DFT results

formula	symmetry	system	method	result
KFe2As2	I4/mmm	(101) surface, 3.6 Å film	GGA-PBE	E_vac − E_F 4.25 eV
ScAlN2	Cm	Ti substituting for Sc (site 3 of 3), 1 in 6	PET-OMat-S+D3(BJ) (machine-learned potential)	ΔE_sub 0.54 eV
rhombohedral molybdenum tungsten nitride MoW2N3	No. 155	-	revTPSS	D(E) averaged from about 0.4 eV below to about 0.4 eV above E_F 0.548 states/eV per atom
rock-salt yttrium mononitride (0 0 1) surface	-	12.1 Å thin film	PET-OMat-S (machine-learned potential)	E_surf 1.01 J/m^2